Simulation summary

rev-vdW-DF2 gives the reaction MoO2Cl2* + B* → MoO2Cl* + BCl* on Mo(110) (remark: this method missed its lab check) a transition-state energy relative to the separately adsorbed reactants of 0.93 eV.